DFT results

[r2SCAN+rVV10] orthorhombic Cs2NiI4 (space group Cmcm, orthorhombic): ρ = 4.69 g/cm³, decomposition energy ΔEd (compound minus competing phases) = 34 meV per atom, cohesive energy (E_coh) = 2.89 eV atom⁻¹
[r2SCAN with independent particles and r2SCAN's gap, at 589 nm] orthorhombic KVMoO6 (space group Pnma, orthorhombic), gap: own, wavelength: 589, thickness: 500: refractive index n at 589 nm (below the direct band gap) = 2.28, birefringence at 589 nm (if below the direct band gap) = 0.138
[r2SCAN meta-GGA] tetragonal K2Li4S3 (space group I4/mmm, tetragonal): atomic volume = 19 A^3/atom
[r2SCAN+rVV10] orthorhombic Sr2HfSe4 (space group Pbam, orthorhombic): ρ = 5.70 g/cm³, decomposition energy ΔEd (compound minus competing phases) = 38 meV per atom, cohesive energy (E_coh) = 5.04 eV atom⁻¹
[r2SCAN meta-GGA] cubic Y12Ni6In (space group Im-3, cubic): magnetic moment = 0.1 μB/atom
[r2SCAN+U+rVV10] triclinic NiV(OH)6 (space group P1, triclinic): magnetic moment = 0.0 μB/atom
[HSE06 hybrid DFT] monoclinic PdPt2I6 (space group P2_1/c, monoclinic): theoretical Eg^dir = 1.89 eV
[r2SCAN+rVV10] LiOsWO6 (space group P42nm): ΔHf = -1.9 eV atom⁻¹
[r2SCAN meta-GGA] Ba2BN2H3 (space group P3m1): atomic volume = 19 A^3/atom
[r2SCAN meta-GGA] delafossite CuGaO2: magnetic moment = 0.0 μB/atom
[AFQMC on cohesion (against r2SCAN)] tetragonal BaTeO4 (space group I4_1/a, tetragonal): ΔE_coh (AFQMC − DFT) = -0.03 eV atom⁻¹
[r2SCAN+U] orthorhombic K2V3O6(PO4) (space group Pna2_1, orthorhombic) (remark: the magnetic order is undecided): largest atomic magnetic moment = 0.77 Bohr magnetons, net magnetization = 0.10 T